Calculated properties

V_N + O near the Si3N4/Si(001) interface, depth in a-Si3N4 = 2.1 Å, relative to interface 1
functional: TASK
remark: one site in one model; shallow levels aren't counted; includes a wider rearrangement of the stack; the defect moves or rebonds away from this site
most stable defect charge state with the Fermi energy at the top of the silicon valence band: 1 e
q at EF = E_CBM of Si: -1 e

Sb on Si's site near the interface of SiO2 on Si(001) (model 3), 1.2 Å into the amorphous SiO2 from interface 2, at a site bonded to 4 O
functional: TASK
remark: one site in one model; shallow levels aren't counted; includes a wider rearrangement of the stack
most stable defect charge state with the Fermi energy at the top of the silicon valence band: 1 e
q at EF = E_CBM of Si: -1 e